{"formula": "polar orthorhombic HfO₂", "sg": "Pca2₁, #29", "case": "Mg(Hf)–Ti(Hf), charge -1, spin 1/2, about C1 symmetry, nucleus: O with 3 Hf at 2.05 to 2.15 Å, 2.76 Å from the atom with the most spin", "xc": "r²SCAN on HSE06 geometries", "remark": "this charge is never the stable one; the electron may be partly the host's own", "electric quadrupole interaction constant eQV_zz/h of O-17 [MHz]": 2.19, "spin-up minus spin-down electron count in the atom's Voronoi cell [electrons]": 0.025}
{"formula": "monoclinic Ga₂O₃", "case": "K(Ga) defect, charge +1, spin 3/2, on the Ga site with 4 O at a mean 1.84 Å, about C1 symmetry, nucleus: O with 2 Ga at 1.98 to 1.99 Å and 1 K at 2.22 Å, with the most spin", "xc": "r²SCAN on HSE06 geometries", "remark": "a lower, rearranged state exists", "electric quadrupole interaction constant eQV_zz/h of O-17 [MHz]": -12.3, "spin-up minus spin-down electron count in the atom's Voronoi cell [electrons]": 0.807}
{"formula": "baddeleyite (O₂Zr)", "case": "Mg(Zr)–Nb(Zr), charge -2, spin 1/2, about C1 symmetry, nucleus: O with 1 Zr at 1.98 Å, 1 Nb at 1.99 Å and 1 Mg at 2.16 Å, 1.99 Å from the atom with the most spin", "xc": "HSE06", "remark": "the sign means little, as η is near 1", "electric quadrupole interaction constant eQV_zz/h of O-17 [MHz]": -1.68, "η": 0.99}
{"formula": "α-Al2O3", "sg": "R-3c", "case": "Ca on Al's site next to Si on Al's site, charge -1, spin 1/2, about C1 symmetry, nucleus: O with 1 Si at 1.75 Å and 3 Al at 1.87 to 2.15 Å, 1.75 Å from the atom with the most spin", "xc": "r²SCAN on HSE06 geometries", "remark": "this charge is never the stable one", "electric quadrupole interaction constant eQV_zz/h of O-17 [MHz]": -3.17, "spin-up minus spin-down electron count in the atom's Voronoi cell [electrons]": 0.054}
{"formula": "rocksalt MgO", "case": "Ga(Mg)–N(O), charge +1, spin 1/2, about C2v symmetry, nucleus: O with 6 Mg at 2.10 to 2.14 Å, 2.92 Å from the atom with the most spin, mean of 2 alike", "xc": "r²SCAN on HSE06 geometries", "electric quadrupole interaction constant eQV_zz/h of O-17 [MHz]": -1.01, "spin-up minus spin-down electron count in the atom's Voronoi cell [electrons]": 0.055}